Computed values

| compound | symmetry | system | method | volume change [%] |
|---|---|---|---|---|
| PtSSe | P3m1 | at 2 GPa | r²SCAN+D3(BJ) | -5.920 |
| CsNa2RhCl6 | R-3 | at a pressure of 4 GPa | r²SCAN | -19.20 |
| Ge3Si | P-4m2 | at 6 GPa | PBEsol | -6.554 |
| ZrSe2 | R-3m | at a pressure of 3 GPa | r²SCAN+D3(BJ) | -7.244 |
| TiSi3C4 | P3m1 | at 7.5 GPa | r²SCAN | -3.329 |
| RhPdZnAl | P4mm | at 6 GPa | r²SCAN | -2.997 |
| ferroelectric LiTaO3 | R3c | at a pressure of 10 GPa | r²SCAN | -6.291 |
| wulfenite (PbMoO4) | - | at a pressure of 3 GPa | r²SCAN | -3.615 |
| AlBN2 | P-4m2 | at a pressure of 5 GPa | r²SCAN | -1.741 |
| InAlN2 | P3m1 | at a pressure of 5 GPa | r²SCAN | -2.776 |
| Ga5P4Sb | R3m | at a pressure of 3 GPa | r²SCAN | -3.505 |
| Co2NiCu3Sn6 | R-3 | at a pressure of 16 GPa | r²SCAN | -10.50 |